DFT results

Task: estimate the LDA on r²SCAN+rVV10 geometries result for H⁺ bonded to N at the 180° (11-20) domain wall in wurtzite AlN (armchair inversion domain boundary, supercell charge +1, wall cross-section 107 Å² per defect, wall advancing without bending) (remark: not checked against measurements; the defect partly reverses its neighbours; uncorrected for its images' field, which can attract the wall).
Answer: energy barrier for the domain wall to step through the defect in the easier direction 2.217 eV, energy barrier for the DW to step through the point defect, hard direction of motion 2.217 eV, ΔE_barrier for the DW to pass the defect, overall, easier direction 2.463 eV and maximum cumulative energy rise as the domain wall passes the defect, harder direction 2.464 eV

Task: estimate the HSE06 on r²SCAN+rVV10 geometries result for a proton bound to O at the 180° domain wall on (100) in polar orthorhombic (Pca21) ZrO2 (with the tetragonal pattern reversed and the polar layers in register, charge +1, defect at (0.25, 0.75, 0.25) of the non-polar parent's cell, 3-fold O site, one defect per 51 Å² of wall, wall moving with oxygen crossing the cation plane) (remark: not checked against measurements; uncorrected for its images' field, which can attract the wall).
Answer: energy barrier for the domain wall to step through the defect in the easier direction 0.000 eV, energy barrier for the DW to step through the point defect, hard direction of motion 0.185 eV, ΔE_barrier for the DW to pass the defect, overall, easier direction 0.429 eV and maximum cumulative energy rise as the domain wall passes the defect, harder direction 0.433 eV

Q: What does r²SCAN on r²SCAN+rVV10 geometries give for tantalum on the niobium sublattice at the 180-degree (11-20) domain wall in R3c-phase LiNbO3 (Y-type wall, q = 0, defect at (0, 0, 0) in the rhombohedral cell of the paraelectric parent, 82 Å² of wall per defect) (remark: not checked against measurements)?
A: The energy barrier for the domain wall to step through the defect in the easier direction is 0.178 eV, the energy barrier for the DW to step through the point defect, hard direction of motion is 0.179 eV, the ΔE_barrier for the DW to pass the defect, overall, easier direction is 0.256 eV, the maximum cumulative energy rise as the domain wall passes the defect, harder direction is 0.256 eV and the energy barrier for moving the defect-free domain wall over the same wall area is 0.214 eV.

Task: estimate the r²SCAN on r²SCAN+rVV10 geometries result for Al in place of Hf at the 180° domain wall on (110) in polar orthorhombic (Pca21) HfO2 (with the tetragonal pattern reversed and the polar layers in register, charge -1, defect at (0, 0, 0) of the non-polar parent's cell, one defect per 73 Å² of wall, wall moving with oxygen crossing the cation plane) (remark: not checked against measurements; depends on the cell's width; a lower path may be missing; uncorrected for its images' field, which can attract the wall).
Answer: energy barrier for the domain wall to step through the defect in the easier direction 0.326 eV, energy barrier for the DW to step through the point defect, hard direction of motion 0.503 eV, ΔE_barrier for the DW to pass the defect, overall, easier direction 0.478 eV and maximum cumulative energy rise as the domain wall passes the defect, harder direction 0.503 eV

Q: What does PBEsol on r²SCAN+rVV10 geometries give for 180° domain wall on (110) in ferroelectric orthorhombic Pca2_1 Hf0.5Zr0.5O2 with Hf substituted for Zr at the wall (with the tetragonal pattern reversed and the polar layers in register, cations ordered in planes that alternate along c, charge 0, defect at (0, 0.5, 0.5) of the non-polar parent's cell, one defect per 74 Å² of wall, wall moving with oxygen crossing the cation plane) (remark: not checked against measurements; depends on the cell's width)?
A: The energy barrier for the domain wall to step through the defect in the easier direction is 0.276 eV, the energy barrier for the DW to step through the point defect, hard direction of motion is 0.276 eV, the ΔE_barrier for the DW to pass the defect, overall, easier direction is 0.276 eV, the maximum cumulative energy rise as the domain wall passes the defect, harder direction is 0.276 eV and the energy barrier for moving the defect-free domain wall over the same wall area is 0.256 eV.

Q: What does LDA on r²SCAN+rVV10 geometries give for scandium on the lithium sublattice at the 180-degree (11-20) domain wall in R3c-phase LiNbO3 (Y-type wall, q = +2, defect at (0.25, 0.25, 0.25) in the rhombohedral cell of the paraelectric parent, 82 Å² of wall per defect) (remark: not checked against measurements; uncorrected for its images' field, which can attract the wall)?
A: The energy barrier for the domain wall to step through the defect in the easier direction is 0.559 eV, the energy barrier for the DW to step through the point defect, hard direction of motion is 0.581 eV, the ΔE_barrier for the DW to pass the defect, overall, easier direction is 0.636 eV and the maximum cumulative energy rise as the domain wall passes the defect, harder direction is 0.656 eV.

Task: estimate the r²SCAN+rVV10 result for V_O at the 180° domain wall parallel to (010) in the polar orthorhombic Pca2₁ phase of HfO2 (with the tetragonal pattern reversed and the polar layers in register, which is locally Pbca, at +1% biaxial strain across the polar axis, charge 0, defect at (0.25, 0.25, 0.25) of the non-polar parent's cell, 4-fold O site, one defect per 53 Å² of wall, wall moving with oxygen crossing the cation plane) (remark: not checked against measurements).
Answer: energy barrier for the domain wall to step through the defect in the easier direction 0.898 eV, energy barrier for the DW to step through the point defect, hard direction of motion 0.898 eV, ΔE_barrier for the DW to pass the defect, overall, easier direction 0.898 eV, maximum cumulative energy rise as the domain wall passes the defect, harder direction 0.902 eV and energy barrier for moving the defect-free domain wall over the same wall area 0.860 eV

Q: What does PBEsol on r²SCAN+rVV10 geometries give for wurtzite GaN with Sc on an Ga site paired with a vacant N site at the 180° domain wall on (10-10) (zigzag inversion domain boundary (IDB*), charge state q = +1, defect at fractional coordinates (0.333, 0.667, 0) and (0.333, 0.667, -0.5) of the non-polar parent cell, one defect per 99 Å² of wall, planar wall motion) (remark: not checked against measurements; uncorrected for its images' field, which can attract the wall)?
A: The energy barrier for the domain wall to step through the defect in the easier direction is 2.901 eV, the energy barrier for the DW to step through the point defect, hard direction of motion is 3.250 eV, the ΔE_barrier for the DW to pass the defect, overall, easier direction is 3.700 eV and the maximum cumulative energy rise as the domain wall passes the defect, harder direction is 3.733 eV.

Q: What does PBEsol on r²SCAN+rVV10 geometries give for 180° domain wall on (100) in ferroelectric orthorhombic Pca2_1 HfO2 with Gd substituted for Hf at the wall (with the tetragonal pattern reversed and the polar layers in register, charge -1, defect at (0, 0, 0) of the non-polar parent's cell, one defect per 51 Å² of wall, wall moving with oxygen crossing the cation plane) (remark: not checked against measurements; uncorrected for its images' field, which can attract the wall)?
A: The energy barrier for the domain wall to step through the defect in the easier direction is 0.032 eV, the energy barrier for the DW to step through the point defect, hard direction of motion is 0.227 eV, the ΔE_barrier for the DW to pass the defect, overall, easier direction is 0.326 eV and the maximum cumulative energy rise as the domain wall passes the defect, harder direction is 0.332 eV.

Q: What does r²SCAN on r²SCAN+rVV10 geometries give for Sc_Al at the 180° (10-10) domain wall in wurtzite AlN (IDB*-type inversion domain wall (zigzag), defect in the 0 charge state, areal defect density 1/185 Å⁻², flat-wall migration) (remark: not checked against measurements)?
A: The energy barrier for the domain wall to step through the defect in the easier direction is 5.905 eV, the energy barrier for the DW to step through the point defect, hard direction of motion is 6.032 eV, the ΔE_barrier for the DW to pass the defect, overall, easier direction is 6.097 eV, the maximum cumulative energy rise as the domain wall passes the defect, harder direction is 6.106 eV and the energy barrier for moving the defect-free domain wall over the same wall area is 6.017 eV.

Task: estimate the r²SCAN+rVV10 result for Ca in place of Li at the 180° domain wall on (11-20) in R3c LiNbO3 (the Y wall, charge +1, defect at (0.25, 0.25, 0.25) of the non-polar parent's rhombohedral cell, one defect per 82 Å² of wall) (remark: not checked against measurements; uncorrected for its images' field, which can attract the wall).
Answer: energy barrier for the domain wall to step through the defect in the easier direction 0.121 eV, energy barrier for the DW to step through the point defect, hard direction of motion 0.163 eV, ΔE_barrier for the DW to pass the defect, overall, easier direction 0.249 eV and maximum cumulative energy rise as the domain wall passes the defect, harder direction 0.249 eV

Q: What does r²SCAN on r²SCAN+rVV10 geometries give for Al_Ga at the 180° (21-30) domain wall in wurtzite GaN (IDB* inversion domain boundary, kinks every 2½ unit cells, wall step by motion of these kinks, defect charge 0, 1 defect per 87 Å² of wall) (remark: not checked against measurements)?
A: The energy barrier for the domain wall to step through the defect in the easier direction is 1.271 eV, the energy barrier for the DW to step through the point defect, hard direction of motion is 1.272 eV, the ΔE_barrier for the DW to pass the defect, overall, easier direction is 1.271 eV, the maximum cumulative energy rise as the domain wall passes the defect, harder direction is 1.272 eV and the energy barrier for moving the defect-free domain wall over the same wall area is 1.135 eV.